Q: What does r²SCAN+rVV10 give for a surface Ga atom (bonded to 3 O, and to Cl of the adsorbate; 0.2 Å below the adsorbate-free surface's top heavy atom; one of 2 alike) beside reacted BCl3 (split into BCl2 (on Ga and O) and Cl (on Ga)) on bare (010) β-Ga2O3 (coverage 0.73 per nm²) (remark: the surface is metastable, as it has a lower form; other products may be lower)?
A: The Ga-O bond length (min) is 1.75 Å, the largest bond length d(Ga–O) is 1.87 Å and the length of the Ga-Cl bond to the adsorbed species is 2.35 Å.